DFT results

harmonic transition-state theory on rev-vdW-DF2 predicts that the formation of SiH3* and H* from SiH4* on the Ni/Si-terminated NiSi(111) slab with Cl preadsorbed at an areal density of 6.9 nm⁻² (lateral cell area: 1.16 nm²) (remark: this method missed its lab check on clean surfaces' barriers; the layer rearranges into a higher form than its reference, and a lower one may exist) has a log10 of the reverse rate constant in s⁻¹ at 300 °C, per site at unit coverages of 8.9.
harmonic transition-state theory on RPBE//rev-vdW-DF2 predicts that SiH2Cl2* dissociation to SiH2Cl* + Cl* on the (112) face of Si-terminated tetragonal WSi2 carrying 4.8 CH3 per nm² (lateral cell area: 1.24 nm²) (remark: the surface itself rearranges; the layer rearranges into a higher form than its reference, and a lower one may exist; the barrier may be too high, as the path starts above the reactants' lowest state) has a log10 of the reverse rate constant in s⁻¹ at 300 °C, per site at unit coverages of 5.6.
harmonic transition-state theory on r²SCAN+rVV10//rev-vdW-DF2 predicts that the reaction NH* → H* + N* on Sc/Si-terminated ScSi(010) (axes c < a < b) (remark: the same calculation in rev-vdW-DF2 missed its lab check on barriers) has a log10 of the reverse rate constant in s⁻¹ at 300 °C, per site at unit coverages of 1.1.
harmonic transition-state theory on optB88-vdW//rev-vdW-DF2 predicts that the reaction Ru(C2H5)Cp(CO)2* + O* → Ru(C2H5)Cp(CO)* + CO2* on Ru(10-11) (remark: the same calculation in rev-vdW-DF2 missed its lab check on barriers; a bond is so stretched that an adsorbate may be little more than its pieces; the saddle is only one stage's, and another may be higher; the barrier may be far too high, as the path may not begin at the reactant's lowest pose; DFT didn't follow the whole path) has a log10 of the reverse rate constant in s⁻¹ at 300 °C, per site at unit coverages of -1.4.
harmonic transition-state theory on RPBE//rev-vdW-DF2 predicts that the reaction NiCl2* + Si* → NiCl* + SiCl* on the Ni(111) surface (remark: the saddle is only one stage's, and another may be higher; DFT didn't follow the whole path) has a log10 of the reverse rate constant in s⁻¹ at 300 °C, per site at unit coverages of 9.6.
harmonic transition-state theory on rev-vdW-DF2 predicts that the reaction TiCpCl3* + SiCl3* → TiCpCl2* + SiCl4* on Si-terminated C49-TiSi2(021) (axes a < c < b) (remark: this method missed its lab check on barriers; the surface itself rearranges; a lower path, on which other bonds change too, may exist) has a log10 of the reverse rate constant in s⁻¹ at 300 °C, per site at unit coverages of -6.3.
harmonic transition-state theory on optB88-vdW//rev-vdW-DF2 gives Si3H8* ⟶ SiH3SiH2* + SiH3* on Co/Si-terminated CoSi(100) with a Cp areal density of 1.9 per nm² (lateral cell area: 1.56 nm²) (remark: the same calculation in rev-vdW-DF2 missed its lab check on clean surfaces' barriers) a log10 of the reverse rate constant in s⁻¹ at 300 °C, per site at unit coverages of 4.1 and a log10 of the reactive uptake coefficient at 300 °C, excluding site blocking by the layer of 0.0.
harmonic transition-state theory on RPBE//rev-vdW-DF2 predicts that the reaction (Cp)* → cyclo[CCHCHCHCH]* + H* on Si-terminated PtSi(011) (axes b < a < c) precovered with 15.8 Si per nm² (lateral cell area: 1.58 nm²) (remark: the surface itself rearranges; the layer rearranges into a lower form than its reference; an adsorbed state may be short-lived; the search may have missed a lower arrangement of the layer) has a log10 of the reverse rate constant in s⁻¹ at 300 °C, per site at unit coverages of 1.6.
harmonic transition-state theory on r²SCAN+rVV10//rev-vdW-DF2 predicts that the reaction Hf(NH3)Br2* → Hf(NH3)Br* + Br* on Hf/N-terminated HfN(100) (remark: the same calculation in rev-vdW-DF2 missed its lab check on barriers; a lower minimum than the products' lies just after the saddle) has a log10 of the reverse rate constant in s⁻¹ at 300 °C, per site at unit coverages of 10.3.
harmonic transition-state theory on RPBE//rev-vdW-DF2 predicts that the reaction Ir(MeCp)(chd)* → Ir(chd)* + (MeCp)* on Ir(100) (chd: 1,3-cyclohexadiene) has a log10 of the reverse rate constant in s⁻¹ at 300 °C, per site at unit coverages of -4.4 and a reactive sticking coefficient at 300 °C (log10) of 0.0.
harmonic transition-state theory on r²SCAN+rVV10//rev-vdW-DF2 gives the reaction Si3H8* → SiH3SiH2SiH2* + H* on Si-terminated MnP-type RhSi(011) (axes b < a < c) precovered with 4.4 CH2CHCH2 per nm² (lateral cell area: 1.58 nm²) (remark: the same calculation in rev-vdW-DF2 missed its lab check on clean surfaces' barriers; a bond is so stretched that an adsorbate may be little more than its pieces; the layer rearranges into a higher form than its reference, and a lower one may exist) a log10 of the reverse rate constant in s⁻¹ at 300 °C, per site at unit coverages of -14.0.
harmonic transition-state theory on RPBE//rev-vdW-DF2 gives the reaction Si(CH3)3(N(C(CH3)(NCH(CH3)2))(CH(CH3)2))* → Si(CH3)2(N(C(CH3)(NCH(CH3)2))(CH(CH3)2))* + CH3* on Co(0001) a log10 of the reverse rate constant in s⁻¹ at 300 °C, per site at unit coverages of -11.8 and a reactive sticking coefficient at 300 °C (log10) of -42.5.
harmonic transition-state theory on r²SCAN+rVV10//rev-vdW-DF2 gives N(CH3)2* → CH3NCH2* + H* on Al-terminated Al3Ta(110) with 17.2 Al/nm² preadsorbed (lateral cell area: 1.4 nm²) (remark: the same calculation in rev-vdW-DF2 missed its lab check on clean surfaces' barriers; the surface itself rearranges; the barrier may be too high, as the path starts above the reactants' lowest state; the saddle has no imaginary mode on a rigid slab) a log10 of the reverse rate constant in s⁻¹ at 300 °C, per site at unit coverages of 4.3.
harmonic transition-state theory on rev-vdW-DF2 predicts that the reaction SiCl2CH2CHCH2* → SiClCH2CHCH2* + Cl* on Co/Si-terminated CoSi2(110) (remark: this method missed its lab check on barriers; the surface itself rearranges) has a log10 of the reverse rate constant in s⁻¹ at 300 °C, per site at unit coverages of 12.6.
harmonic transition-state theory on rev-vdW-DF2 predicts that the reaction SiHCl3* → SiCl3* + H* on Ru/Si-terminated CsCl-type RuSi(110) precovered with 14.4 Si per nm² (0.97 nm² cell) (remark: this method missed its lab check on clean surfaces' barriers; the surface itself rearranges) has a log10 of the reverse rate constant in s⁻¹ at 300 °C, per site at unit coverages of 1.6.
harmonic transition-state theory on rev-vdW-DF2 predicts that the elementary step Al(CH3)3Cl* + TiCl3* → Al(CH3)2Cl* + Ti(CH3)Cl3* on Al-terminated Al3Ti(110) (remark: this method missed its lab check on barriers; an adsorbate has partly split; the path's real top is probably higher; only an estimate, as no saddle converged) has a log10 of the reverse rate constant in s⁻¹ at 300 °C, per site at unit coverages of 7.8.